LiNbS3 (space group R-3, #148) by PBEsol → formation energy per atom -1.0 eV atom⁻¹
Hg2SnBi5 (space group Cm, #8) by PBEsol → formation energy per atom 0.0 eV atom⁻¹
PbSnZnTe3 (space group Imm2, #44) by PET-OMat-S (machine-learned potential) → formation energy per atom -0.3 eV atom⁻¹
UAs (space group P63/mmc) by r2SCAN → formation energy per atom -0.9 eV atom⁻¹; vs experiment: UAs (Fm-3m): formation enthalpy = -234.3 kJ/mol (298 K)
WP4 (space group C2/c, #15) by HSE06 (remark: doubtful: it includes the strain energy of another functional's geometry) → formation energy per atom -0.3 eV atom⁻¹
NbPt (space group R-3m, #166) by r2SCAN → formation energy per atom -0.4 eV atom⁻¹
ordered Ba0.5Ca0.5AgAs (space group P-3m1, #164) by rSCAN (remark: doubtful: it includes the strain energy of another functional's geometry) → formation energy per atom -0.9 eV atom⁻¹
Ti2VSnSe8 (space group P3m1) by PET-OMat-S (machine-learned potential) (remark: doubtful: it includes the strain energy of another functional's geometry) → formation energy per atom -0.8 eV atom⁻¹
Mg5Cd (space group Amm2) by PET-OMAD-S (machine-learned potential) → formation energy per atom 0.0 eV atom⁻¹
La2AuAgSi2 (space group P-6m2, #187) by SevenNet-0 (machine-learned potential) → formation energy per atom -0.7 eV atom⁻¹
Sc5Ag4Al (space group P4/mmm, #123) by PET-OMat-S (machine-learned potential) → formation energy per atom -0.3 eV atom⁻¹
MgIrAgIn (space group P-42m, #111) by MACE-MPA-0 (machine-learned potential) → formation energy per atom -0.2 eV atom⁻¹